Simulation summary

With r²SCAN+rVV10, we obtain for a free-standing (101) film of 8 cation layers cut from polar orthorhombic (Pca21) ZrO2 (polar axis c, with 3 HCl taken up on each face per 37 Å² cell) (remark: not checked against measurements; includes the effect of the field from its faces' net charge; it may have no barrier to the lower form; only metastable) an excess stress per surface in the direction of the 5.06 Å cell edge (positive values tensile) of -2.75 N/m, a surface excess stress per side of the slab, at right angles to the 5.06 Å cell axis (negative if compressive) of -1.11 N/m and a per-face excess shear stress magnitude along the 5.06 Å cell vector of 0.87 N/m.